Calculated properties

formula & system & functional & remark & HOMO energy relative to the polar Pca2_1 phase, anion-aligned [eV] & E_CBM − E_CBM(polar Pca21 phase), aligned at the anions [eV] \\
\hline
antipolar Pbca phase of Hf₀.₅Zr₀.₅O₂ with 6.25% cation-site Al and 3.12% anion-site H substitution & stress-free, Hf₁₅Zr₁₅Al₂O₆₂H₂ SQS supercell, one configuration & HSE06 on r2SCAN+rVV10 geometries & not checked against measurements & -0.10 & -0.25 \\